HSE06 on r2SCAN geometries gives a Zn atom (bonded to 4 O; 2.68 Å from the defect) at an O vacancy (charge 0; the missing O was bonded to 2 Ga and 1 Zn; nearest metals Ga at 1.6 Å, Ga at 1.7 Å, Zn at 2.7 Å, Ga at 3.4 Å and Zn at 3.5 Å) in In-Ga-Zn oxide (amorphous, 2:3:1 metal atomic ratio) (remark: such values missed their lab check; a learned potential made the glass; the sign means little, as η is near 1) a ⁶⁷Zn quadrupolar coupling constant C_Q of -22.4 MHz.